{"compound": "Ta8Ga", "space_group": "I4/mmm", "method": "PET-OMat-S (machine-learned potential)", "volume [Å³/atom]": 18}
{"compound": "N", "space_group": "P1̄, triclinic", "system": "at 2 gigapascals", "method": "r²SCAN+D3(BJ)", "remark": "doubtful", "volume [Å³/atom]": 16}